Relaxed structures from a DFT study of Zr at the (11-24)[1-100] symmetric tilt grain boundary in hcp Ru

They can include metastable forms and reference structures, such as a clean host or a free molecule. Learned potentials proposed many of the starting structures, and made any amorphous part.

A periodic cell (Ru119Zr), relaxed in r2SCAN with the first 20 atoms held:
120
Lattice="4.6836 -6.8859 0 4.6836 6.8859 0 0 0 25.7668" pbc="T T T"
Ru 4.286 -2.728 0
Ru 2.739 0.715 0
Ru 7.423 0.715 0
Ru 4.286 4.158 0
Ru 5.076 -5.179 1.162
Ru 1.949 -1.736 1.162
Ru 6.634 -1.736 1.162
Ru 5.076 1.707 1.162
Ru 4.274 -0.718 1.78
Ru 2.751 2.725 1.78
Ru 7.434 2.725 1.78
Ru 4.275 6.168 1.78
Ru 4.274 -0.718 23.987
Ru 2.751 2.725 23.987
Ru 7.434 2.725 23.987
Ru 4.275 6.168 23.987
Ru 5.076 -5.179 24.605
Ru 1.949 -1.736 24.605
Ru 6.634 -1.736 24.605
Ru 5.076 1.707 24.605
Ru 5.044 -3.055 2.61
Ru 1.982 0.387 2.611
Ru 6.665 0.387 2.609
Ru 5.043 3.831 2.611
Ru 4.255 -5.439 3.549
Ru 7.454 -1.997 3.549
Ru 4.254 1.446 3.55
Ru 2.772 -1.995 3.55
Ru 5.072 -0.933 4.324
Ru 1.952 2.51 4.325
Ru 6.635 2.513 4.324
Ru 5.074 5.953 4.324
Ru 4.299 -3.318 5.174
Ru 2.725 0.121 5.175
Ru 7.409 0.124 5.168
Ru 4.298 3.568 5.174
Ru 5.081 -5.691 5.992
Ru 1.945 -2.256 5.998
Ru 6.628 -2.251 5.987
Ru 5.08 1.191 5.993
Ru 2.731 2.241 6.85
Ru 4.291 -1.202 6.861
Ru 7.424 2.241 6.853
Ru 4.289 5.687 6.855
Ru 5.068 -3.577 7.674
Ru 1.958 -0.133 7.677
Ru 6.633 -0.129 7.657
Ru 5.069 3.313 7.675
Ru 4.304 -5.955 8.521
Ru 2.733 -2.52 8.528
Ru 7.414 -2.516 8.505
Ru 4.288 0.93 8.497
Ru 5.107 -1.44 9.323
Ru 1.915 1.99 9.308
Ru 6.606 1.984 9.299
Ru 5.105 5.436 9.3
Ru 4.331 -3.837 10.231
Ru 2.696 -0.392 10.245
Ru 7.419 -0.39 10.183
Ru 4.313 3.054 10.246
Ru 6.63 -2.775 11.003
Ru 5.057 0.703 10.992
Ru 5.069 -6.189 11.103
Ru 1.915 -2.736 11.079
Ru 4.245 -1.744 11.713
Ru 2.737 1.717 11.716
Ru 7.414 1.779 11.709
Ru 4.312 5.152 11.717
Ru 5.091 -4.158 12.885
Ru 1.941 -0.73 12.884
Zr 6.606 -0.693 12.883
Ru 5.071 2.671 12.885
Ru 4.313 5.153 14.049
Ru 4.246 -1.744 14.054
Ru 2.74 1.717 14.05
Ru 7.417 1.779 14.057
Ru 5.069 -6.188 14.666
Ru 1.917 -2.736 14.689
Ru 6.633 -2.774 14.764
Ru 5.057 0.703 14.777
Ru 4.331 -3.835 15.537
Ru 2.698 -0.392 15.524
Ru 4.314 3.055 15.522
Ru 7.42 -0.389 15.584
Ru 5.107 -1.439 16.445
Ru 1.916 1.991 16.458
Ru 6.608 1.984 16.467
Ru 5.106 5.437 16.468
Ru 4.305 -5.955 17.246
Ru 2.733 -2.52 17.24
Ru 7.415 -2.517 17.262
Ru 4.29 0.931 17.27
Ru 5.067 -3.576 18.092
Ru 1.96 -0.132 18.091
Ru 6.634 -0.128 18.11
Ru 5.068 3.314 18.091
Ru 4.292 -1.202 18.906
Ru 2.731 2.241 18.917
Ru 7.424 2.241 18.915
Ru 4.29 5.687 18.913
Ru 5.081 -5.69 19.775
Ru 1.947 -2.256 19.769
Ru 6.629 -2.251 19.78
Ru 5.081 1.191 19.774
Ru 4.302 -3.319 20.594
Ru 2.724 0.122 20.593
Ru 7.409 0.123 20.599
Ru 4.301 3.567 20.595
Ru 5.073 -0.933 21.442
Ru 1.954 2.51 21.442
Ru 6.635 2.513 21.443
Ru 5.075 5.953 21.443
Ru 4.256 -5.439 22.217
Ru 2.772 -1.995 22.218
Ru 7.454 -1.997 22.218
Ru 4.255 1.445 22.217
Ru 5.045 -3.055 23.156
Ru 1.982 0.387 23.157
Ru 6.665 0.388 23.158
Ru 5.045 3.83 23.156

A periodic cell (Ru119Zr), relaxed in r2SCAN with the first 20 atoms held:
120
Lattice="4.6836 -6.8859 0 4.6836 6.8859 0 0 0 25.7668" pbc="T T T"
Ru 4.286 -2.728 0
Ru 2.739 0.715 0
Ru 7.423 0.715 0
Ru 4.286 4.158 0
Ru 5.076 -5.179 1.162
Ru 1.949 -1.736 1.162
Ru 6.634 -1.736 1.162
Ru 5.076 1.707 1.162
Ru 4.274 -0.718 1.78
Ru 2.751 2.725 1.78
Ru 7.434 2.725 1.78
Ru 4.275 6.168 1.78
Ru 4.274 -0.718 23.987
Ru 2.751 2.725 23.987
Ru 7.434 2.725 23.987
Ru 4.275 6.168 23.987
Ru 5.076 -5.179 24.605
Ru 1.949 -1.736 24.605
Ru 6.634 -1.736 24.605
Ru 5.076 1.707 24.605
Ru 5.052 -3.058 2.617
Ru 1.989 0.388 2.614
Ru 6.672 0.388 2.612
Ru 5.05 3.831 2.614
Ru 4.269 -5.438 3.554
Ru 2.784 -1.997 3.551
Ru 7.467 -1.998 3.553
Ru 4.271 1.446 3.552
Ru 5.095 -0.943 4.338
Ru 1.971 2.505 4.333
Ru 6.655 2.501 4.338
Ru 5.094 5.95 4.327
Ru 4.326 -3.322 5.185
Ru 2.751 0.12 5.177
Ru 7.43 0.116 5.182
Ru 4.325 3.564 5.181
Ru 5.105 -5.701 6.004
Ru 1.974 -2.253 5.997
Ru 6.656 -2.256 6.005
Ru 5.111 1.185 6.002
Ru 4.325 5.685 6.848
Ru 4.33 -1.201 6.859
Ru 2.765 2.238 6.867
Ru 7.455 2.235 6.854
Ru 5.119 -3.576 7.701
Ru 6.684 -0.153 7.702
Ru 1.994 -0.139 7.676
Ru 5.107 3.299 7.687
Ru 4.343 -5.957 8.535
Ru 2.78 -2.529 8.52
Ru 7.45 -2.52 8.527
Ru 4.342 0.936 8.518
Ru 5.162 -1.453 9.317
Ru 6.655 1.99 9.302
Ru 5.15 5.42 9.284
Ru 1.97 1.979 9.353
Ru 4.364 -3.824 10.249
Ru 2.714 -0.429 10.179
Ru 7.464 -0.387 10.224
Ru 4.395 3.033 10.24
Ru 5.152 -6.135 11.101
Ru 1.976 -2.76 11.086
Ru 5.166 0.685 11.079
Zr 6.759 -2.83 11.537
Ru 4.266 -1.665 11.718
Ru 2.873 1.535 11.727
Ru 7.454 1.723 11.706
Ru 4.457 5.254 11.711
Ru 1.952 -0.738 12.891
Ru 5.079 2.731 12.866
Ru 4.97 -4.234 12.974
Ru 6.597 -0.572 12.976
Ru 4.255 -1.728 14.049
Ru 2.658 1.761 14.036
Ru 4.21 5.161 14.037
Ru 7.366 1.759 14.064
Ru 5.048 -6.198 14.708
Ru 1.888 -2.722 14.68
Ru 6.569 -2.726 14.685
Ru 5.029 0.724 14.701
Ru 4.274 -3.84 15.546
Ru 2.668 -0.386 15.501
Ru 7.338 -0.381 15.536
Ru 4.271 3.052 15.516
Ru 5.067 5.432 16.441
Ru 5.064 -1.439 16.457
Ru 1.879 1.999 16.459
Ru 6.555 1.997 16.462
Ru 4.259 -5.961 17.239
Ru 2.691 -2.51 17.233
Ru 7.379 -2.511 17.236
Ru 4.251 0.928 17.236
Ru 5.034 -3.569 18.086
Ru 1.923 -0.127 18.082
Ru 6.607 -0.127 18.088
Ru 5.029 3.318 18.082
Ru 4.259 -1.198 18.904
Ru 2.706 2.246 18.905
Ru 7.391 2.246 18.905
Ru 4.261 5.688 18.903
Ru 5.054 -5.69 19.767
Ru 1.922 -2.246 19.767
Ru 6.606 -2.245 19.771
Ru 5.054 1.201 19.767
Ru 4.282 -3.317 20.587
Ru 2.703 0.126 20.586
Ru 7.388 0.126 20.589
Ru 4.281 3.567 20.585
Ru 5.057 -0.93 21.438
Ru 1.937 2.512 21.439
Ru 6.62 2.511 21.437
Ru 5.056 5.956 21.437
Ru 4.243 -5.438 22.213
Ru 2.758 -1.997 22.212
Ru 7.442 -1.996 22.213
Ru 4.243 1.447 22.212
Ru 5.038 -3.054 23.153
Ru 1.976 0.388 23.152
Ru 6.659 0.388 23.155
Ru 5.038 3.833 23.154

A periodic cell (Ru119Zr), relaxed in r2SCAN with the first 20 atoms held:
120
Lattice="4.6836 -6.8859 0 4.6836 6.8859 0 0 0 25.7668" pbc="T T T"
Ru 4.286 -2.728 0
Ru 2.739 0.715 0
Ru 7.423 0.715 0
Ru 4.286 4.158 0
Ru 5.076 -5.179 1.162
Ru 1.949 -1.736 1.162
Ru 6.634 -1.736 1.162
Ru 5.076 1.707 1.162
Ru 4.274 -0.718 1.78
Ru 2.751 2.725 1.78
Ru 7.434 2.725 1.78
Ru 4.275 6.168 1.78
Ru 4.274 -0.718 23.987
Ru 2.751 2.725 23.987
Ru 7.434 2.725 23.987
Ru 4.275 6.168 23.987
Ru 5.076 -5.179 24.605
Ru 1.949 -1.736 24.605
Ru 6.634 -1.736 24.605
Ru 5.076 1.707 24.605
Ru 5.044 -3.052 2.611
Ru 1.983 0.39 2.612
Ru 6.667 0.392 2.612
Ru 5.044 3.834 2.611
Ru 4.255 -5.435 3.55
Ru 2.772 -1.992 3.553
Ru 7.458 -1.989 3.552
Ru 4.26 1.451 3.553
Ru 5.077 -0.925 4.325
Ru 1.955 2.517 4.322
Ru 6.639 2.518 4.325
Ru 5.076 5.96 4.328
Ru 4.304 -3.309 5.176
Ru 2.73 0.132 5.173
Ru 7.413 0.122 5.184
Ru 4.302 3.572 5.18
Ru 5.084 -5.679 5.996
Ru 1.953 -2.24 5.994
Ru 6.631 -2.244 5.998
Ru 5.083 1.202 6.002
Ru 2.746 2.258 6.846
Ru 4.294 -1.191 6.858
Ru 7.43 2.257 6.856
Ru 4.298 5.7 6.86
Ru 5.068 -3.559 7.676
Ru 1.965 -0.116 7.676
Ru 6.65 -0.12 7.681
Ru 5.078 3.322 7.653
Ru 4.305 -5.95 8.538
Ru 2.737 -2.511 8.533
Ru 7.421 -2.516 8.53
Ru 4.291 0.944 8.547
Ru 5.101 -1.426 9.297
Ru 1.919 2.006 9.307
Ru 6.612 2.012 9.295
Ru 5.111 5.468 9.323
Ru 2.722 -0.423 10.213
Ru 7.421 -0.347 10.243
Ru 4.37 3.097 10.179
Ru 4.347 -3.824 10.272
Ru 6.582 -2.64 11.04
Ru 5.013 -6.215 11.074
Ru 1.931 -2.723 11.102
Ru 5.145 0.689 11.05
Ru 4.288 -1.688 11.717
Ru 7.413 1.765 11.72
Ru 4.267 5.134 11.718
Zr 2.721 1.794 11.794
Ru 5.05 -4.145 12.934
Ru 1.932 -0.754 12.934
Ru 6.639 -0.723 12.904
Ru 5.127 2.74 12.931
Ru 4.277 -1.719 14.055
Ru 7.425 1.708 14.058
Ru 4.284 5.151 14.053
Ru 2.71 1.705 14.178
Ru 5.074 -6.202 14.682
Ru 1.938 -2.752 14.713
Ru 6.607 -2.737 14.668
Ru 5.088 0.699 14.662
Ru 4.318 -3.85 15.538
Ru 2.687 -0.434 15.545
Ru 7.383 -0.41 15.525
Ru 4.342 3.048 15.539
Ru 5.107 -1.465 16.452
Ru 1.891 1.982 16.496
Ru 6.594 1.974 16.455
Ru 5.1 5.425 16.463
Ru 4.287 -5.974 17.243
Ru 2.723 -2.533 17.249
Ru 7.408 -2.53 17.237
Ru 4.291 0.912 17.235
Ru 5.057 -3.586 18.092
Ru 1.953 -0.144 18.098
Ru 6.634 -0.147 18.084
Ru 5.063 3.3 18.09
Ru 4.285 -1.208 18.908
Ru 2.734 2.23 18.919
Ru 7.413 2.229 18.909
Ru 4.283 5.673 18.909
Ru 5.074 -5.7 19.776
Ru 1.944 -2.258 19.775
Ru 6.626 -2.258 19.772
Ru 5.076 1.187 19.772
Ru 4.298 -3.328 20.59
Ru 2.721 0.115 20.593
Ru 7.404 0.115 20.59
Ru 4.299 3.559 20.592
Ru 5.071 -0.94 21.44
Ru 1.95 2.504 21.441
Ru 6.634 2.504 21.441
Ru 5.07 5.947 21.44
Ru 4.253 -5.446 22.215
Ru 2.769 -2.003 22.217
Ru 7.451 -2.003 22.215
Ru 4.255 1.439 22.214
Ru 5.044 -3.056 23.157
Ru 1.98 0.386 23.156
Ru 6.663 0.387 23.156
Ru 5.045 3.829 23.155

A periodic cell (Ru119Zr), relaxed in r2SCAN with the first 20 atoms held:
120
Lattice="4.6836 -6.8859 0 4.6836 6.8859 0 0 0 25.7668" pbc="T T T"
Ru 4.286 -2.728 0
Ru 2.739 0.715 0
Ru 7.423 0.715 0
Ru 4.286 4.158 0
Ru 5.076 -5.179 1.162
Ru 1.949 -1.736 1.162
Ru 6.634 -1.736 1.162
Ru 5.076 1.707 1.162
Ru 4.274 -0.718 1.78
Ru 2.751 2.725 1.78
Ru 7.434 2.725 1.78
Ru 4.275 6.168 1.78
Ru 4.274 -0.718 23.987
Ru 2.751 2.725 23.987
Ru 7.434 2.725 23.987
Ru 4.275 6.168 23.987
Ru 5.076 -5.179 24.605
Ru 1.949 -1.736 24.605
Ru 6.634 -1.736 24.605
Ru 5.076 1.707 24.605
Ru 5.045 -3.055 2.608
Ru 1.98 0.392 2.614
Ru 6.664 0.389 2.615
Ru 5.046 3.825 2.619
Ru 4.259 -5.44 3.55
Ru 2.772 -1.988 3.554
Ru 7.451 -1.991 3.561
Ru 4.255 1.449 3.558
Ru 5.085 -0.93 4.318
Ru 1.956 2.512 4.335
Ru 6.638 2.514 4.338
Ru 5.074 5.957 4.333
Ru 4.303 -3.313 5.174
Ru 2.713 0.13 5.176
Ru 7.415 0.123 5.162
Ru 4.301 3.565 5.188
Ru 5.08 -5.693 6
Ru 1.948 -2.246 6.004
Ru 6.627 -2.238 6.023
Ru 5.081 1.179 6.018
Ru 4.269 -1.187 6.808
Ru 2.722 2.254 6.862
Ru 7.427 2.271 6.877
Ru 4.295 5.691 6.865
Ru 5.077 -3.617 7.665
Ru 1.975 -0.13 7.706
Ru 6.681 -0.096 7.662
Ru 5.091 3.331 7.692
Ru 2.698 -2.54 8.548
Ru 7.466 -2.548 8.538
Ru 4.271 1.003 8.522
Ru 4.296 -5.958 8.557
Zr 5.132 -1.424 9.349
Ru 1.916 1.995 9.332
Ru 6.592 1.971 9.342
Ru 5.113 5.44 9.326
Ru 4.303 -3.884 10.303
Ru 2.673 -0.386 10.3
Ru 7.455 -0.358 10.319
Ru 4.331 3.049 10.29
Ru 5.109 -6.181 11.142
Ru 1.947 -2.733 11.105
Ru 6.673 -2.768 11.228
Ru 5.106 0.721 11.2
Ru 2.747 1.717 11.738
Ru 4.321 5.173 11.742
Ru 4.299 -1.718 11.772
Ru 7.415 1.743 11.759
Ru 5.085 -4.172 12.896
Ru 1.937 -0.714 12.923
Ru 6.633 -0.722 12.909
Ru 5.085 2.744 12.919
Ru 4.28 -1.721 14.085
Ru 2.733 1.725 14.067
Ru 7.417 1.728 14.075
Ru 4.292 5.172 14.066
Ru 5.09 -6.175 14.686
Ru 1.932 -2.733 14.682
Ru 6.62 -2.736 14.668
Ru 5.088 0.71 14.671
Ru 4.324 -3.842 15.524
Ru 2.696 -0.394 15.524
Ru 7.383 -0.399 15.519
Ru 4.319 3.046 15.523
Ru 5.111 -1.461 16.452
Ru 1.912 1.989 16.46
Ru 6.592 1.985 16.461
Ru 5.109 5.432 16.461
Ru 4.292 -5.961 17.236
Ru 2.728 -2.52 17.236
Ru 7.411 -2.519 17.233
Ru 4.292 0.924 17.233
Ru 5.064 -3.575 18.086
Ru 1.958 -0.133 18.085
Ru 6.642 -0.133 18.086
Ru 5.063 3.311 18.085
Ru 4.288 -1.203 18.902
Ru 2.735 2.241 18.905
Ru 7.418 2.241 18.906
Ru 4.286 5.683 18.905
Ru 5.077 -5.694 19.768
Ru 1.946 -2.25 19.768
Ru 6.63 -2.25 19.768
Ru 5.078 1.192 19.767
Ru 4.301 -3.322 20.587
Ru 2.723 0.122 20.587
Ru 7.406 0.122 20.587
Ru 4.301 3.565 20.587
Ru 5.073 -0.934 21.438
Ru 1.952 2.508 21.437
Ru 6.636 2.509 21.438
Ru 5.072 5.952 21.438
Ru 4.255 -5.442 22.213
Ru 2.77 -1.999 22.213
Ru 7.454 -1.999 22.213
Ru 4.255 1.444 22.213
Ru 5.045 -3.055 23.154
Ru 1.981 0.388 23.154
Ru 6.664 0.388 23.154
Ru 5.044 3.83 23.153

A periodic cell (Ru119Zr), relaxed in r2SCAN with the first 20 atoms held:
120
Lattice="4.6836 -6.8859 0 4.6836 6.8859 0 0 0 25.7668" pbc="T T T"
Ru 4.286 -2.728 0
Ru 2.739 0.715 0
Ru 7.423 0.715 0
Ru 4.286 4.158 0
Ru 5.076 -5.179 1.162
Ru 1.949 -1.736 1.162
Ru 6.634 -1.736 1.162
Ru 5.076 1.707 1.162
Ru 4.274 -0.718 1.78
Ru 2.751 2.725 1.78
Ru 7.434 2.725 1.78
Ru 4.275 6.168 1.78
Ru 4.274 -0.718 23.987
Ru 2.751 2.725 23.987
Ru 7.434 2.725 23.987
Ru 4.275 6.168 23.987
Ru 5.076 -5.179 24.605
Ru 1.949 -1.736 24.605
Ru 6.634 -1.736 24.605
Ru 5.076 1.707 24.605
Ru 5.045 -3.051 2.612
Ru 1.983 0.391 2.611
Ru 6.667 0.39 2.608
Ru 5.043 3.835 2.61
Ru 4.257 -5.434 3.555
Ru 2.772 -1.999 3.558
Ru 7.457 -1.995 3.552
Ru 4.253 1.452 3.552
Ru 5.075 -0.927 4.328
Ru 1.957 2.513 4.327
Ru 6.638 2.512 4.331
Ru 5.073 5.959 4.332
Ru 4.302 -3.312 5.185
Ru 2.727 0.13 5.18
Ru 7.417 0.128 5.168
Ru 4.304 3.573 5.186
Ru 5.084 -5.687 5.989
Ru 1.947 -2.242 5.999
Ru 6.636 -2.241 5.998
Ru 5.076 1.211 5.994
Ru 4.296 -1.184 6.858
Ru 2.738 2.246 6.873
Ru 7.425 2.241 6.871
Ru 4.287 5.702 6.878
Ru 6.63 -0.109 7.643
Ru 5.079 -3.546 7.688
Ru 1.968 -0.121 7.682
Ru 5.062 3.33 7.683
Ru 4.328 -5.927 8.519
Ru 2.756 -2.503 8.527
Ru 7.422 -2.543 8.521
Ru 4.317 0.935 8.553
Ru 5.07 -1.462 9.309
Ru 1.923 1.993 9.336
Ru 6.593 2.056 9.305
Ru 5.151 5.431 9.311
Ru 4.343 -3.839 10.277
Ru 2.722 -0.381 10.263
Zr 7.4 -0.384 10.294
Ru 4.327 3.081 10.27
Ru 5.141 -6.151 11.143
Ru 1.953 -2.707 11.094
Ru 5.047 0.724 11.148
Ru 6.633 -2.785 11.219
Ru 4.323 -1.699 11.733
Ru 2.757 1.718 11.736
Ru 7.403 1.842 11.759
Ru 4.365 5.147 11.765
Ru 5.076 -4.182 12.915
Ru 1.969 -0.73 12.911
Ru 5.072 2.726 12.917
Ru 6.607 -0.703 13.007
Ru 4.276 -1.734 14.066
Ru 2.731 1.708 14.068
Ru 7.418 1.694 14.07
Ru 4.263 5.163 14.076
Ru 5.087 -6.197 14.679
Ru 1.929 -2.752 14.684
Ru 6.611 -2.755 14.675
Ru 5.074 0.699 14.679
Ru 4.316 -3.856 15.525
Ru 2.695 -0.414 15.524
Ru 4.316 3.035 15.527
Ru 7.376 -0.412 15.552
Ru 5.104 -1.467 16.457
Ru 1.907 1.976 16.462
Ru 6.585 1.978 16.458
Ru 5.107 5.422 16.459
Ru 4.29 -5.972 17.237
Ru 2.724 -2.531 17.238
Ru 7.406 -2.533 17.239
Ru 4.287 0.913 17.239
Ru 5.061 -3.585 18.085
Ru 1.953 -0.142 18.09
Ru 6.633 -0.144 18.092
Ru 5.06 3.303 18.09
Ru 4.284 -1.212 18.906
Ru 2.731 2.231 18.907
Ru 7.414 2.231 18.906
Ru 4.284 5.674 18.906
Ru 5.074 -5.701 19.77
Ru 1.943 -2.257 19.771
Ru 6.625 -2.258 19.771
Ru 5.074 1.187 19.771
Ru 4.298 -3.328 20.587
Ru 2.72 0.115 20.588
Ru 7.405 0.115 20.59
Ru 4.297 3.558 20.59
Ru 5.07 -0.939 21.439
Ru 1.95 2.504 21.439
Ru 6.633 2.503 21.439
Ru 5.07 5.947 21.438
Ru 4.253 -5.446 22.214
Ru 2.769 -2.003 22.214
Ru 7.452 -2.002 22.214
Ru 4.253 1.44 22.214
Ru 5.044 -3.057 23.155
Ru 1.98 0.386 23.156
Ru 6.664 0.386 23.156
Ru 5.044 3.829 23.155

A slab (Ru119Zr, net moment 6.2 μB), relaxed in r2SCAN with the first 20 atoms held:
120
Lattice="4.6836 -6.8859 0 4.6836 6.8859 0 0 0 37.31" pbc="T T F"
Ru 4.282 -0.715 16.455
Ru 2.748 2.728 16.455
Ru 7.431 2.728 16.455
Ru 4.282 6.171 16.455
Ru 5.079 -5.176 17.073
Ru 1.951 -1.733 17.073
Ru 6.635 -1.733 17.073
Ru 5.079 1.71 17.073
Ru 4.288 -2.728 18.237
Ru 2.741 0.715 18.237
Ru 7.425 0.715 18.237
Ru 4.289 4.158 18.237
Ru 5.077 -5.18 19.399
Ru 1.953 -1.737 19.399
Ru 6.638 -1.737 19.399
Ru 5.076 1.706 19.399
Ru 4.279 -0.718 20.015
Ru 2.751 2.725 20.015
Ru 7.434 2.725 20.015
Ru 4.279 6.168 20.015
Ru 4.287 -1.723 6.493
Ru 2.744 1.72 6.493
Ru 7.427 1.72 6.493
Ru 4.287 5.163 6.493
Ru 5.06 -6.206 7.266
Ru 1.97 -2.763 7.266
Ru 6.654 -2.763 7.266
Ru 5.059 0.68 7.266
Ru 4.314 -3.807 7.983
Ru 2.715 -0.365 7.982
Ru 7.399 -0.365 7.982
Ru 4.314 3.078 7.983
Ru 5.087 -1.439 8.863
Ru 1.944 2.005 8.863
Ru 6.628 2.004 8.863
Ru 5.087 5.447 8.863
Ru 4.294 -5.951 9.701
Ru 2.736 -2.508 9.701
Ru 7.42 -2.508 9.701
Ru 4.294 0.935 9.701
Ru 5.073 -3.574 10.542
Ru 1.957 -0.13 10.541
Ru 6.641 -0.13 10.541
Ru 5.073 3.312 10.542
Ru 4.295 -1.192 11.364
Ru 2.735 2.251 11.364
Ru 7.418 2.251 11.365
Ru 4.295 5.694 11.364
Ru 5.087 -5.691 12.215
Ru 1.944 -2.248 12.215
Ru 6.628 -2.248 12.215
Ru 5.086 1.194 12.215
Ru 4.302 -3.312 13.053
Ru 2.729 0.132 13.053
Ru 7.412 0.131 13.053
Ru 4.302 3.574 13.053
Ru 5.075 -0.923 13.898
Ru 1.955 2.52 13.898
Ru 6.639 2.52 13.898
Ru 5.075 5.963 13.898
Ru 4.259 -5.43 14.676
Ru 2.771 -1.987 14.677
Ru 7.455 -1.987 14.677
Ru 4.259 1.457 14.676
Ru 5.048 -3.056 15.612
Ru 1.982 0.387 15.612
Ru 6.666 0.386 15.612
Ru 5.048 3.83 15.612
Ru 5.047 -3.054 20.856
Ru 1.984 0.387 20.855
Ru 6.668 0.389 20.854
Ru 5.046 3.832 20.855
Ru 4.26 -5.435 21.795
Ru 2.773 -1.991 21.795
Ru 7.456 -1.992 21.796
Ru 4.26 1.449 21.797
Ru 5.075 -0.932 22.578
Ru 1.957 2.513 22.579
Ru 6.638 2.514 22.576
Ru 5.077 5.956 22.575
Ru 4.304 -3.315 23.428
Ru 2.727 0.125 23.429
Ru 7.411 0.127 23.421
Ru 4.304 3.568 23.427
Ru 5.085 -5.68 24.241
Ru 1.945 -2.249 24.249
Ru 6.631 -2.239 24.242
Ru 5.086 1.2 24.246
Ru 4.301 -1.199 25.121
Ru 2.735 2.246 25.109
Ru 7.42 2.245 25.11
Ru 4.293 5.693 25.109
Ru 5.079 -3.584 25.939
Ru 1.955 -0.129 25.939
Ru 6.629 -0.128 25.927
Ru 5.075 3.309 25.938
Ru 4.303 -5.948 26.773
Ru 2.73 -2.515 26.766
Ru 7.411 -2.506 26.781
Ru 4.303 0.929 26.758
Ru 5.087 -1.437 27.631
Ru 1.949 1.999 27.608
Ru 6.629 1.988 27.609
Ru 5.076 5.451 27.591
Ru 4.286 -3.835 28.433
Ru 2.742 -0.375 28.449
Ru 4.287 3.071 28.45
Ru 7.421 -0.382 28.462
Ru 5.036 -6.203 29.328
Ru 6.649 -2.767 29.323
Ru 1.961 -2.735 29.284
Ru 5.051 0.68 29.309
Ru 4.353 5.159 30.046
Ru 4.273 -1.752 30.055
Ru 2.736 1.741 30.08
Ru 7.394 1.82 30.088
Ru 5.055 -4.116 30.812
Ru 1.967 -0.654 30.819
Ru 5.076 2.767 30.812
Zr 6.728 -0.633 31.017

A slab (Ru119Zr, net moment 2.8 μB), relaxed in r2SCAN with the first 20 atoms held:
120
Lattice="4.6836 -6.8859 0 4.6836 6.8859 0 0 0 37.31" pbc="T T F"
Ru 4.282 -0.715 16.455
Ru 2.748 2.728 16.455
Ru 7.431 2.728 16.455
Ru 4.282 6.171 16.455
Ru 5.079 -5.176 17.073
Ru 1.951 -1.733 17.073
Ru 6.635 -1.733 17.073
Ru 5.079 1.71 17.073
Ru 4.288 -2.728 18.237
Ru 2.741 0.715 18.237
Ru 7.425 0.715 18.237
Ru 4.289 4.158 18.237
Ru 5.077 -5.18 19.399
Ru 1.953 -1.737 19.399
Ru 6.638 -1.737 19.399
Ru 5.076 1.706 19.399
Ru 4.279 -0.718 20.015
Ru 2.751 2.725 20.015
Ru 7.434 2.725 20.015
Ru 4.279 6.168 20.015
Zr 6.569 -0.621 5.512
Ru 4.256 -1.76 6.468
Ru 2.74 1.726 6.477
Ru 7.453 1.77 6.452
Ru 4.332 5.201 6.458
Ru 6.66 -2.752 7.229
Ru 5.03 0.683 7.222
Ru 5.054 -6.208 7.255
Ru 1.954 -2.78 7.261
Ru 4.347 -3.79 8.003
Ru 2.712 -0.372 7.974
Ru 7.42 -0.369 8.026
Ru 4.315 3.101 7.965
Ru 5.091 -1.438 8.825
Ru 6.629 1.988 8.849
Ru 1.949 1.995 8.863
Ru 5.082 5.46 8.875
Ru 4.302 -5.934 9.709
Ru 2.742 -2.517 9.695
Ru 7.417 -2.502 9.707
Ru 4.29 0.937 9.721
Ru 5.081 -3.573 10.538
Ru 1.96 -0.134 10.533
Ru 5.07 3.313 10.523
Ru 6.629 -0.127 10.556
Ru 4.3 -1.191 11.352
Ru 2.734 2.251 11.368
Ru 7.415 2.251 11.366
Ru 4.296 5.697 11.364
Ru 5.09 -5.691 12.218
Ru 1.942 -2.254 12.205
Ru 6.627 -2.247 12.219
Ru 5.088 1.201 12.219
Ru 4.303 -3.309 13.05
Ru 2.727 0.128 13.05
Ru 7.413 0.135 13.06
Ru 4.302 3.576 13.05
Ru 5.074 -0.923 13.897
Ru 1.956 2.52 13.897
Ru 6.637 2.519 13.895
Ru 5.078 5.962 13.893
Ru 4.262 -5.428 14.678
Ru 2.771 -1.986 14.676
Ru 7.455 -1.985 14.677
Ru 4.258 1.457 14.678
Ru 5.048 -3.056 15.611
Ru 1.982 0.388 15.615
Ru 6.666 0.385 15.61
Ru 5.047 3.83 15.611
Ru 5.047 -3.056 20.857
Ru 1.984 0.386 20.859
Ru 6.667 0.388 20.855
Ru 5.046 3.831 20.856
Ru 4.258 -5.437 21.796
Ru 2.772 -1.99 21.793
Ru 7.455 -1.992 21.796
Ru 4.262 1.451 21.798
Ru 5.075 -0.931 22.579
Ru 1.956 2.513 22.578
Ru 6.639 2.514 22.576
Ru 5.075 5.956 22.573
Ru 4.303 -3.316 23.422
Ru 2.728 0.13 23.426
Ru 7.408 0.127 23.428
Ru 4.303 3.569 23.424
Ru 5.083 -5.682 24.245
Ru 1.946 -2.244 24.245
Ru 6.628 -2.237 24.247
Ru 5.085 1.195 24.252
Ru 4.298 -1.2 25.114
Ru 2.733 2.25 25.113
Ru 7.421 2.248 25.107
Ru 4.292 5.69 25.105
Ru 5.076 -3.588 25.937
Ru 1.953 -0.127 25.931
Ru 5.08 3.304 25.926
Ru 6.638 -0.132 25.95
Ru 4.291 -5.963 26.77
Ru 2.723 -2.502 26.768
Ru 7.417 -2.506 26.777
Ru 4.304 0.926 26.768
Ru 5.085 -1.443 27.614
Ru 1.951 2.021 27.621
Ru 6.633 1.992 27.606
Ru 5.086 5.437 27.588
Ru 4.276 -3.847 28.431
Ru 2.741 -0.371 28.442
Ru 4.289 3.049 28.433
Ru 7.39 -0.37 28.515
Ru 5.048 -6.193 29.302
Ru 1.96 -2.73 29.321
Ru 6.661 -2.748 29.299
Ru 5.084 0.689 29.274
Ru 4.271 -1.761 30.032
Ru 7.382 1.796 30.035
Ru 4.35 5.172 29.98
Ru 2.739 1.762 30.083
Ru 5.101 -4.111 30.782
Ru 1.962 -0.635 30.807
Ru 5.075 2.751 30.788
